First-principles data

MACE-MPA-0 (machine-learned potential) gives trigonal SnSi₃C₂Ge₂ (space group No. 156) an elastic constant C44 of 38.87 GPa, a Poisson's ratio (Hill average) of 0.316, a Vickers hardness (empirical estimate) of 6.015 GPa, a longitudinal speed of sound in a polycrystal of 5.774 km/s, a transverse speed of sound in a polycrystal of 2.994 km/s and an elastic Debye temperature of 385.1 K.
PET-OMat-S (machine-learned potential) gives tetragonal Y₂ScAlN₄ (yttrium scandium aluminum nitride) (space group No. 82) an elastic constant C44 of 62.62 GPa and a Poisson's ratio (Hill average) of 0.353.
PET-OMAD-S (machine-learned potential) predicts that YHfIr2 (space group P4/mmm) has an elastic constant C44 of 63.12 GPa, a Poisson's ratio (Hill average) of 0.346, a longitudinal speed of sound in a polycrystal of 3.980 km/s, a transverse speed of sound in a polycrystal of 1.933 km/s and an elastic Debye temperature of 245.7 K.
SevenNet-0 (machine-learned potential) gives Ge4SnSiN8 (space group R3m) an elastic constant C44 of 106.8 GPa, a highest zone-centre vibration of the computed cell of 755.5 cm⁻¹, an energy of mixing from Ge2SiN4 and Ge2SnN4 in the R3m structure of 43.62 meV/atom, a Poisson's ratio (Hill average) of 0.272, a Vickers hardness (empirical estimate) of 17.54 GPa and a longitudinal speed of sound in a polycrystal of 7.732 km/s.
MACE-MPA-0+D3(BJ) (machine-learned potential) predicts that La2YScO6 (space group P-6m2) has an elastic constant C44 of 23.97 GPa, a highest zone-centre vibration of the computed cell of 628.1 cm⁻¹, an energy of mixing from LaScO3 and LaYO3 in the P-6m2 structure of 17.70 meV/atom, a Poisson's ratio (Hill average) of 0.358, a longitudinal speed of sound in a polycrystal of 5.961 km/s and a transverse speed of sound in a polycrystal of 2.805 km/s.
PET-OMat-S (machine-learned potential) gives rhombohedral Ni₂CuSn₄ intermetallic (space group No. 166) an elastic constant C44 of 44.04 GPa, a Poisson's ratio (Hill average) of 0.307, a longitudinal speed of sound in a polycrystal of 4.116 km/s, a transverse speed of sound in a polycrystal of 2.171 km/s and an elastic Debye temperature of 269.8 K.
MACE-MPA-0+D3(BJ) (machine-learned potential) gives Cs5CuSb2 (space group R-3m) an elastic constant C44 of 2.99 GPa, a Poisson's ratio (Hill average) of 0.343, a longitudinal speed of sound in a polycrystal of 2.161 km/s, a transverse speed of sound in a polycrystal of 1.058 km/s and an elastic Debye temperature of 101.1 K.
SevenNet-l3i5 (machine-learned potential) gives tetragonal Zr₂Ni₂GaSb (zirconium nickel gallium antimonide) (space group No. 122) an elastic constant C44 of 26.53 GPa, a Poisson's ratio (Hill average) of 0.370, a longitudinal speed of sound in a polycrystal of 4.854 km/s, a transverse speed of sound in a polycrystal of 2.206 km/s and an elastic Debye temperature of 278.7 K.
PET-OMat-S (machine-learned potential) gives tetragonal RuPt₄Pd intermetallic (space group No. 123) an elastic constant C44 of 89.23 GPa, a Poisson's ratio (Hill average) of 0.343, a longitudinal speed of sound in a polycrystal of 4.361 km/s, a transverse speed of sound in a polycrystal of 2.131 km/s and an elastic Debye temperature of 287.6 K.
EAM (force field) gives tetragonal Ta₂Pt intermetallic (space group No. 140) an elastic constant C44 of 66.63 GPa, a Poisson's ratio (Hill average) of 0.361, a longitudinal speed of sound in a polycrystal of 3.982 km/s, a transverse speed of sound in a polycrystal of 1.856 km/s and an elastic Debye temperature of 238.4 K.
MACE-MPA-0 (machine-learned potential) gives Nb2Co3Sn (space group P63/mmc) an elastic constant C44 of 42.91 GPa, a Poisson's ratio (Hill average) of 0.361, a longitudinal speed of sound in a polycrystal of 5.535 km/s, a transverse speed of sound in a polycrystal of 2.579 km/s and an elastic Debye temperature of 354.9 K.
MACE-MPA-0 (machine-learned potential) gives tetragonal VFe₄S₄ (vanadium iron sulfide) (space group No. 87) an elastic constant C44 of 22.08 GPa, a highest zone-centre vibration of the computed cell of 330.4 cm⁻¹, an energy of mixing from V5S4 and Fe5S4 in the I4/m structure of 20.35 meV/atom and a Poisson's ratio (Hill average) of 0.262.
PET-OMat-S (machine-learned potential) gives tetragonal WPt₅Cu₄ intermetallic (space group No. 123) an elastic constant C44 of 95.67 GPa, a Poisson's ratio (Hill average) of 0.341, a longitudinal speed of sound in a polycrystal of 4.182 km/s, a transverse speed of sound in a polycrystal of 2.054 km/s and an elastic Debye temperature of 283.7 K.
MACE-MPA-0 (machine-learned potential) gives trigonal In₃PAs₂ (space group No. 164) an elastic constant C44 of 35.77 GPa, a Poisson's ratio (Hill average) of 0.314, a longitudinal speed of sound in a polycrystal of 4.059 km/s, a transverse speed of sound in a polycrystal of 2.113 km/s and an elastic Debye temperature of 248.9 K.
PET-MAD-S 1.6 (machine-learned potential) predicts that rhombohedral Ta₄Mo intermetallic (space group No. 166) has an elastic constant C44 of 58.18 GPa, a Poisson's ratio (Hill average) of 0.324, a longitudinal speed of sound in a polycrystal of 3.902 km/s, a transverse speed of sound in a polycrystal of 1.993 km/s and an elastic Debye temperature of 255.5 K.
PET-MAD-S 1.6 (machine-learned potential) predicts that tetragonal La₂PbGe₂ (lanthanum lead germanide) (space group No. 127) has an elastic constant C44 of 32.68 GPa, a highest zone-centre vibration of the computed cell of 205.7 cm⁻¹, a Poisson's ratio (Hill average) of 0.277, a longitudinal speed of sound in a polycrystal of 3.461 km/s, a transverse speed of sound in a polycrystal of 1.922 km/s and an elastic Debye temperature of 212.3 K.
SevenNet-0 (machine-learned potential) predicts that tetragonal SnC₅Si₂ (space group No. 82) has an elastic constant C44 of 173.9 GPa, a highest zone-centre vibration of the computed cell of 936.1 cm⁻¹, a Poisson's ratio (Hill average) of 0.273, a Vickers hardness (empirical estimate) of 19.73 GPa, a longitudinal speed of sound in a polycrystal of 9.387 km/s and a transverse speed of sound in a polycrystal of 5.244 km/s.
MACE-MPA-0 (machine-learned potential) gives trigonal HfZrCSb (space group No. 164) an elastic constant C44 of 97.91 GPa, a Poisson's ratio (Hill average) of 0.294, a longitudinal speed of sound in a polycrystal of 5.335 km/s, a transverse speed of sound in a polycrystal of 2.884 km/s and an elastic Debye temperature of 368.7 K.
MACE-MPA-0 (machine-learned potential) predicts that tetragonal WPtNi intermetallic (space group No. 107) has an elastic constant C44 of 116.4 GPa, a Poisson's ratio (Hill average) of 0.333, a longitudinal speed of sound in a polycrystal of 4.607 km/s, a transverse speed of sound in a polycrystal of 2.304 km/s and an elastic Debye temperature of 318.6 K.
MACE-MPA-0 (machine-learned potential) gives trigonal Ba₄Ir₂O₉ (barium iridium oxide) (space group No. 164) an elastic constant C44 of 44.71 GPa, a Poisson's ratio (Hill average) of 0.267, a longitudinal speed of sound in a polycrystal of 4.284 km/s, a transverse speed of sound in a polycrystal of 2.415 km/s and an elastic Debye temperature of 311.3 K.
MACE-MPA-0 (machine-learned potential) predicts that tetragonal LaY₃Au₂ intermetallic (space group No. 123) has an elastic constant C44 of 28.09 GPa, a Poisson's ratio (Hill average) of 0.284, a longitudinal speed of sound in a polycrystal of 3.275 km/s, a transverse speed of sound in a polycrystal of 1.799 km/s and an elastic Debye temperature of 198.0 K.
PET-OMat-S (machine-learned potential) predicts that tetragonal Ta₂WCu intermetallic (space group No. 123) has an elastic constant C44 of 80.37 GPa, a Poisson's ratio (Hill average) of 0.328, a longitudinal speed of sound in a polycrystal of 4.415 km/s, a transverse speed of sound in a polycrystal of 2.235 km/s and an elastic Debye temperature of 294.8 K.
EAM (force field) predicts that tetragonal Fe₂Co₃Pt₅ intermetallic (space group No. 123) has an elastic constant C44 of 93.95 GPa, a Poisson's ratio (Hill average) of 0.373, a longitudinal speed of sound in a polycrystal of 4.345 km/s, a transverse speed of sound in a polycrystal of 1.953 km/s and an elastic Debye temperature of 280.0 K.
PET-OMat-S (machine-learned potential) predicts that hexagonal Zr₆GeBi₂ (space group No. 189) has an elastic constant C44 of 53.51 GPa, a Poisson's ratio (Hill average) of 0.303, a longitudinal speed of sound in a polycrystal of 4.382 km/s, a transverse speed of sound in a polycrystal of 2.329 km/s and an elastic Debye temperature of 272.8 K.
PET-OMat-S (machine-learned potential) predicts that tetragonal ZrNiGe (zirconium nickel germanide) (space group No. 129) has an elastic constant C44 of 82.24 GPa, a Poisson's ratio (Hill average) of 0.274, a longitudinal speed of sound in a polycrystal of 5.669 km/s, a transverse speed of sound in a polycrystal of 3.163 km/s and an elastic Debye temperature of 415.9 K.
SOGGA gives trigonal Pt₂AgS₃ (platinum silver sulfide) (space group No. 164) an elastic constant C44 of 19.84 GPa, a highest zone-centre vibration of the computed cell of 362.3 cm⁻¹, a Poisson's ratio (Hill average) of 0.351, a longitudinal speed of sound in a polycrystal of 3.512 km/s, a transverse speed of sound in a polycrystal of 1.682 km/s and an elastic Debye temperature of 216.4 K.
PET-OMat-S (machine-learned potential) predicts that tetragonal Ag₄TiTe₄ (silver titanium telluride) (space group No. 121) has an elastic constant C44 of 12.74 GPa, a highest zone-centre vibration of the computed cell of 234.0 cm⁻¹, a Poisson's ratio (Hill average) of 0.337, a longitudinal speed of sound in a polycrystal of 2.889 km/s, a transverse speed of sound in a polycrystal of 1.433 km/s and an elastic Debye temperature of 154.0 K.
r²SCAN gives tetragonal YbHCl (space group No. 129) an elastic constant C44 of 41.14 GPa, a Poisson's ratio (Hill average) of 0.235, a longitudinal speed of sound in a polycrystal of 3.575 km/s, a transverse speed of sound in a polycrystal of 2.103 km/s and an elastic Debye temperature of 274.4 K.
HSE predicts that tetragonal KYTe₄ (potassium yttrium telluride) (space group No. 125) has an elastic constant C44 of 10.20 GPa, a Poisson's ratio (Hill average) of 0.246, a longitudinal speed of sound in a polycrystal of 3.146 km/s, a transverse speed of sound in a polycrystal of 1.826 km/s and an elastic Debye temperature of 185.6 K.
GGA-PBEsol gives tetragonal ZrRhAu intermetallic (space group No. 107) an elastic constant C44 of 66.52 GPa.
PET-OMAD-S (machine-learned potential) predicts that trigonal Hf₃Zr₄TiN₈ (hafnium zirconium titanium nitride) (space group No. 156) has an elastic constant C44 of 131.6 GPa and a Poisson's ratio (Hill average) of 0.247.
SevenNet-l3i5 (machine-learned potential) gives trigonal Sr₃Ga₃Si₂SbO₁₄ (space group No. 150) an elastic constant C44 of 47.04 GPa and a Poisson's ratio (Hill average) of 0.304.